Computed values

| Crystal | System | Method | Remark | Bulk energy difference ΔE, parent phase minus monoclinic (P21/c) phase [meV per cation] |
|---|---|---|---|---|
| a free-standing (001) film of 6 cation layers cut from tetragonal (P42/nmc) HfO2 | indexed on a 3.6 × 3.6 × 5.2 Å cell, in-plane lattice relaxed, with areas as cut, bare | r2SCAN on r2SCAN+rVV10 geometries | not checked against measurements | 147.5 |